Calculated properties

DFT-HSE06 run on a Ga vacancy near the interface of HfO2 on GaAs(110), 3.3 Å into the GaAs from interface 2, the lower (110) face of GaAs against HfO2, at a site bonded to 4 As (remark: one site in one model; one charge is only metastable; the defect moves or rebonds away from this site; includes a wider rearrangement of the stack; not converged with the cell's size; this method missed its lab check) finished: transition level above valence band of GaAs (+2/+1) = -0.19 eV, transition level below conduction band of GaAs (+2/+1) = 1.44 eV, transition level above valence band of amorphous HfO2 (+2/+1) = 2.95 eV, transition level below conduction band of amorphous HfO2 (+2/+1) = 2.61 eV
DFT-HSE06 run on As dangling bond (backed by two Ga and one As) with O in place of the As near the interface of Al2O3 on As-terminated GaAs(001), GaAs side of interface 2 with Al₂O₃ (lower GaAs(001) face, As-terminated), distance 1.2 Å (remark: one site in one model; the defect moves or rebonds away from this site; a nearby site is lower; a lower state of another sort isn't counted; includes a wider rearrangement of the stack; this method missed its lab check) finished: transition level above valence band of GaAs (+1/0) = 0.04 eV
DFT-HSE06 run on near-interface H interstitial at coherently strained Al₀.₂₅Ga₀.₇₅As on GaAs(001), interface 2, 7.0 Å into the GaAs, charge-dependent bonding: 1 As + 1 Ga (q = +1), 1 Ga (q = -1) (remark: one site in one model; its depth differs with its charge; this method missed its lab check) finished: transition level above valence band of GaAs (+1/-1) = 0.80 eV, transition level below conduction band of GaAs (+1/-1) = 0.45 eV, transition level above valence band of Al0.25Ga0.75As (+1/-1) = 0.94 eV, transition level below conduction band of Al0.25Ga0.75As (+1/-1) = 0.63 eV
HISS run on a P vacancy near the interface of pseudomorphic In0.5Ga0.5P on GaAs(001), 6.3 Å into the In0.5Ga0.5P from interface 1, at a site bonded to 2 Ga + 2 In (remark: one site in one model; a metastable level in HSE06; the same calculation in HSE06 missed its lab check) finished: transition level above valence band of GaAs (+1/0) = 1.06 eV, transition level above valence band of GaAs (0/-1) = 1.18 eV, transition level above valence band of GaAs (-1/-2) = 1.52 eV